Computed values

According to r²SCAN+rVV10, C7H7N3 in Pca21, No. 29 has a per-atom electron population of the occupied C(2p) states of 2.7, a band center ε_2p − E_VBM of occupied C states of -5.73 eV, a per-atom electron population of the occupied H(1s) states of 0.6, a band center ε_1s − E_VBM of occupied H states of -7.31 eV, a per-atom electron population of the occupied N(2p) states of 3.9 and a band center ε_2p − E_VBM of occupied N states of -5.42 eV.

According to r²SCAN, intermetallic V6PdPt in Pm-3, No. 200 has an enthalpy of formation of -0.3 eV per atom.

According to r²SCAN, intermetallic Sr2Ir4ZnSn3 in P-4m2, No. 115 has a density of states at the Fermi level of 0.37 per eV per atom.

According to r²SCAN, intermetallic YZnGa in P63/mmc, No. 194 has a per-atom electron population of the occupied Y(4d) states of 2.2, an occupied Y 4d band center relative to the Fermi level of -2.19 eV, a per-atom electron population of the occupied Zn(3d) states of 9.9, an occupied Zn 3d band center relative to the Fermi level of -7.51 eV, a per-atom electron population of the occupied Ga(4s) states of 1.3 and an occupied Ga 4s band center relative to the Fermi level of -6.68 eV.

According to r²SCAN, Ge3Se2S in C2/m, No. 12 has a per-atom electron population of the occupied Ge(4s) states of 1.9, an occupied Ge 4s band center relative to the Fermi level of -7.76 eV, a per-atom electron population of the occupied Ge(4p) states of 1.9, a per-atom electron population of the occupied Se(4p) states of 4.4, an occupied Se 4p band center relative to the Fermi level of -4.04 eV and a per-atom electron population of the occupied S(3p) states of 4.5.

According to r²SCAN, intermetallic TaRu3 in I4/mmm, No. 139 has a wavelength at the reflectance minimum of 480 nm and a reflectance at the dip minimum of 61 %.

According to r²SCAN, intermetallic La2MgPd3Zn4 in P-4m2, No. 115 has a bulk modulus of 84 GPa.

At the r²SCAN level, intermetallic ScZrNi2Al4 in Amm2, No. 38 shows an absorptive part ε2 of the interband dielectric function averaged from 800 to 2500 nm of 29.

At the r²SCAN+U+rVV10 level, the cesium cobalt rhodium chloride CsCo2RhCl8 in R-3, No. 148 shows an electron DOS mass mde of 9.5 m₀, a NC (300 K) of 7.3e+20 per cm³, a splitting between the lowest CB and the next like-spin CB of 0.00 eV, an energy offset to the CBM of the other spin channel of 0.13 eV, a hole eff. mass of 5.7 m₀ and a hole density-of-states effective mass of 10 m₀.

According to r²SCAN, the zirconium rhodium tin silicide Zr3Rh9Sn3Si2 in P-62m, No. 189 has a density of states at the Fermi level of 0.41 per eV per atom.

At the r²SCAN level, intermetallic Y2AgZn4Al3 in P-4m2, No. 115 shows an orbital-resolved DOS at EF for Y 4d (eV⁻¹ per Y atom) of 0.77, an orbital-resolved DOS at EF for Ag 4d (eV⁻¹ per Ag atom) of 0.062, an orbital-resolved DOS at EF for Zn 3d (eV⁻¹ per Zn atom) of 0.011 and an orbital-resolved DOS at EF for Al 3p (eV⁻¹ per Al atom) of 0.33.

According to r²SCAN, intermetallic La4PtCu3 in Pmm2, No. 25 has a modulus of hydrostatic compression of 57.4 GPa.

At the r²SCAN level, the cesium potassium chromium oxide Cs3KCr2O8 in P-3m1, No. 164 shows an effective mass of electrons of 5.80 m₀.

At the HSE06 level, AsP3 in Pm, No. 6 shows a theoretical minimum direct energy gap of 0.51 eV, a theoretical band gap in the presence of spin-orbit coupling of 0.39 eV and a theoretical min. direct gap (incl. SOC) of 0.51 eV.

At the r²SCAN level, the samarium nickel silicide Sm3NiSi2 in Pnma, No. 62 shows a Vzz(Ni) of 7.91 ×10²¹ V/m², a (Vxx − Vyy)/Vzz at the Ni site of 0.46, a size of the Ni NMR quadrupolar coupling CQ of 31.0 MHz and a Ni NQR frequency ν_NQR (highest line) of 16.0 MHz.

According to r²SCAN+SOC, Ca4BiSbS in I4mm, No. 107 has a magnitude of the valence-band spin splitting of 20 meV, a k-linear spin-splitting coefficient of the valence band of 0.45 eV Å and a CB spin splitting of 0.00 meV.